DFT results

With BEEF-vdW on rescaled rev-vdW-DF2 geometries, we obtain for Ag in place of one Ta atom 0.6 Å below the N-terminated ε-TaN(10-11) surface (Ag relaxes off the site) (remark: the same calculation in rev-vdW-DF2 missed its lab check on pure metals; metastable, as the impurity lies lower away from the site) a substitution energy (Ag taken from solid Ag, Ta returned to solid Ta) of 1.95 eV. With rev-vdW-DF2, we obtain for Si-terminated MnP-type RhSi(011) with one Si atom replaced by Nb at a depth of 1.4 Å (axes b < a < c) (remark: this method missed its lab check on pure metals; a whole plane shifted sideways, so it may depend on the slab's size) a substitution energy (Nb taken from solid Nb, Si returned to solid Si) of 2.03 eV. Calculations on substitutional Ge at the Ti site 1.1 Å below the Si/Ti-terminated Ti5Si3(0001) surface with RPBE on rescaled rev-vdW-DF2 geometries (remark: the same calculation in rev-vdW-DF2 missed its lab check on pure metals) yield a substitution energy (Ge taken from solid Ge, Ti returned to solid Ti) of 1.97 eV and a segregation energy (from the like site 3.8 Å deep, negative if this site is favored) of -0.07 eV. Calculations on substitutional Sn on the Si site 4.5 Å below the Mo/Si-terminated (110) surface of tetragonal MoSi2 with RPBE on rescaled rev-vdW-DF2 geometries (remark: the same calculation in rev-vdW-DF2 missed its lab check on pure metals) yield a substitution energy (Sn taken from solid α-Sn, Si returned to solid Si) of 2.17 eV. Calculations on Pd on Ru's site in amorphous Ru37Ta37N26 (mean over sites) with DFT (r2SCAN) (remark: not checked against measurements; a learned potential made the glass; only 2 sites gave a value) yield a substitution energy (against bulk Pd and bulk Ru) of 0.17 eV. With r2SCAN+rVV10 on rescaled rev-vdW-DF2 geometries, we obtain for the Pd_Ta defect 1.2 Å beneath the Si-terminated (10-12) surface of TaSi2 (remark: the same calculation in rev-vdW-DF2 missed its lab check on pure metals) a substitution energy (Pd taken from solid Pd, Ta returned to solid Ta) of 0.64 eV and a segregation energy (from the like site 4.2 Å deep, negative if this site is favored) of -1.45 eV. With RPBE on r2SCAN geometries, we obtain for substitutional Be on the Ru site in amorphous Ru50Ta50 (mean over sites) (remark: not checked against measurements; a learned potential made the glass; only 2 sites gave a value) a substitution energy (against bulk Be and bulk Ru) of -0.11 eV. With RPBE on rescaled rev-vdW-DF2 geometries, we obtain for Mo in place of one Ti atom 1.3 Å below the Si-terminated C49-TiSi2(021) surface (axes a < c < b) (remark: the same calculation in rev-vdW-DF2 missed its lab check on pure metals; the real surface would probably be partly covered by its own adatoms) a substitution energy (Mo taken from solid Mo, Ti returned to solid Ti) of 0.75 eV and a segregation energy (from the like site 4.5 Å deep, negative if this site is favored) of -0.19 eV. With rev-vdW-DF2, we obtain for Mo in place of one Al atom in the top plane of the Al-terminated NiAl(100) surface (remark: this method missed its lab check on pure metals; the clean slab may be magnetic) a substitution energy (Mo taken from solid Mo, Al returned to solid Al) of 2.07 eV. Calculations on substitutional C at the Ti site 3.1 Å below the Si/Ti-terminated TiSi(210) surface (axes b < c < a, C relaxes off the site) with BEEF-vdW on rescaled rev-vdW-DF2 geometries (remark: the same calculation in rev-vdW-DF2 missed its lab check on pure metals) yield a substitution energy (C taken from gaseous CH4 minus 2 H2, Ti returned to solid Ti) of 5.43 eV and a segregation energy (from the like site 5.1 Å deep, negative if this site is favored) of -0.32 eV. Calculations on Sn in place of one Zr atom 1.1 Å below the Si-terminated ZrSi2(021) surface (axes c < a < b, Sn relaxes off the site) with RPBE on rescaled rev-vdW-DF2 geometries (remark: the same calculation in rev-vdW-DF2 missed its lab check on pure metals) yield a substitution energy (Sn taken from solid α-Sn, Zr returned to solid Zr) of 2.82 eV. Calculations on Nb in place of one Ni atom 0.7 Å below the Ni-terminated δ-Ni2Si(100) surface (axes b < a < c) with BEEF-vdW on rescaled rev-vdW-DF2 geometries (remark: the same calculation in rev-vdW-DF2 missed its lab check on pure metals; the clean slab may be magnetic; a host atom moved far off its site) yield a substitution energy (Nb taken from solid Nb, Ni returned to ferromagnetic solid Ni) of 1.41 eV. Calculations on Ta-doped ferromagnetic Co(0001) (one Co site substituted, 4.0 Å below the surface) with r2SCAN+rVV10 on rescaled rev-vdW-DF2 geometries (remark: the same calculation in rev-vdW-DF2 missed its lab check on pure metals) yield a substitution energy (Ta taken from solid Ta, Co returned to ferromagnetic solid Co) of 0.52 eV.